amorphous ZrO2–Cr3Rh interface
functional: r2SCAN with HSE06 band edges
remark: a learned potential made the glass; doubtful
hole barrier: 3.69 eV

P42/nmc Zn3P2(001) on F-43m GaAs(100)
functional: r2SCAN+rVV10 with HSE06 band edges
valence offset (film less substrate): 0.260 eV
conduction offset (film less substrate): 0.125 eV

K3AuO(110)/CuGaS2(110)
functional: r2SCAN+rVV10
work of separation: 0.952 J/m²
shortest distance across: 1.77 Å
interface dipole: -2.80 eV

P4/mmm TiAl(001) on Ia-3 Lu2O3(100)
functional: r2SCAN+rVV10
remark: this method failed a lab check: work of separation
work of separation: 1.99 J/m²

VN(100)/InGaP2(001) [zincblende (100)]
functional: r2SCAN+rVV10
shortest distance across: 2.01 Å
interface dipole: -0.670 eV

amorphous HfO2–CoPd interface
functional: r2SCAN with HSE06 band edges
remark: a learned potential made the glass; doubtful
hole barrier: 3.19 eV

bilayer of Nb2Te6I
functional: r2SCAN+rVV10
remark: this method failed a lab check: work of separation
work of separation: 0.309 J/m²

Ti5Nb [No. 8]
functional: r2SCAN meta-GGA
net magnetic moment: 0.0 μB/atom

TmAu(110)/HfGe2(010)
functional: r2SCAN+rVV10
work of separation: 2.55 J/m²
shortest distance across: 2.70 Å
contact potential: -1.64 eV

amorphous GeN0.36O1.45 in contact with GaN
functional: r2SCAN with hybrid band edges
remark: a learned potential made the glass; this method failed a lab check: barrier for electrons
electron barrier: 0.896 eV

amorphous Al0.6Ta0.4O1.9 in contact with GaN
functional: r2SCAN meta-GGA
remark: a learned potential made the glass
insulator density: 4.99 g/cm³
insulator's optical permittivity: 3.12

Nb3Te(110)/body-centered cubic W(110), lattice match 2
functional: r2SCAN+rVV10
work of separation: 5.33 J/m²
shortest distance across: 2.55 Å
contact potential: -1.43 eV

RbLaO2(10-11)/Pr2O2S(0001) interface, lattice match 2
functional: r2SCAN+rVV10 with HSE06 band edges
remark: 4f levels left out
valence offset (film less substrate): -0.674 eV
conduction offset (film less substrate): 0.195 eV

hexagonal MoS2(0001)/In2Si2O7(110)
functional: r2SCAN+rVV10
work of separation: 0.344 J/m²
shortest distance across: 2.81 Å
interface dipole: -0.292 eV

RuAl2(001)/BaCl2(001)
functional: r2SCAN+rVV10
work of separation: 0.616 J/m²
shortest distance across: 2.66 Å
interface dipole: 1.06 eV

tetra-auricupride (CuAu), (100) surface plane
functional: r2SCAN meta-GGA
surface energy: 1.3 J/m2

Zn(0001)/Ir(111)
functional: r2SCAN+rVV10
work of separation: 4.12 J/m²
shortest distance across: 2.63 Å
contact potential: -1.19 eV

TiSb2(101)/orthorhombic CaSnO3(001), lattice match 2
functional: r2SCAN+rVV10
remark: this method failed a lab check: work of separation
work of separation: 1.62 J/m²

Hf2N2S(01-11)/ThCl4(101) interface
functional: r2SCAN+rVV10 with HSE06 band edges
valence offset (film less substrate): 2.59 eV
conduction offset (film less substrate): -0.736 eV

Cu(110)/rhombohedral LaAlO3(10-14) stack, lattice match 2
functional: r2SCAN+rVV10 with HSE06 band edges
remark: this method failed a lab check: a barrier's change between two metals on one substrate
electron barrier: 1.43 eV
hole barrier: 3.81 eV

Ba2Nb5O9(100) surface [No. 123]
functional: r2SCAN meta-GGA
surface energy: 1.3 J/m2

Ag(110)/LaNbO4(010)
functional: r2SCAN+rVV10
remark: this method failed a lab check: work of separation
work of separation: 0.631 J/m²

Na(110)/Ta2C(0001), lattice match 3
functional: r2SCAN+rVV10
work of separation: 1.55 J/m²
shortest distance across: 3.07 Å
contact potential: -2.06 eV

Pnma MoO3(100) on Fm-3m KH(110)
functional: r2SCAN+rVV10 with HSE06 band edges
valence offset (film less substrate): -2.68 eV
conduction offset (film less substrate): -3.98 eV